We ran DFT (LDA) on Ti3Fe5 in Im-3m and found that its magnetic moment is 0.5 μ_B/atom.
When Fe2PtNi in Pmmm is calculated with DFT (LDA), the magnetic moment is 1.5 μ_B/atom.
When Sr5Cr2V3O14 in P1 is calculated with DFT (r2SCAN), the magnetic moment is 0.4 μ_B/atom.
We ran hybrid DFT (HSE06) on gadolinium oxyselenide in P-3m1 (+1.5% strain along [0001], no Poisson relaxation) and found that its magnetic moment is 2.8 μ_B/atom.
When MoVP2I2 in P-6m2 (at a pressure of 1 GPa) is calculated with DFT (r2SCAN) (remark: doubtful), the magnetic moment is 0.5 μ_B/atom.
We ran DFT (PBEsol) on Mo4GaSe8 in F-43m and found that its magnetic moment is 0.1 μ_B/atom.
We ran DFT (PBE) on Co6Ge4C in P6_3/mmc and found that its magnetic moment is 0.0 μ_B/atom.
When CoNiCu in I4mm is calculated with SCAN, the magnetic moment is 0.8 μ_B/atom.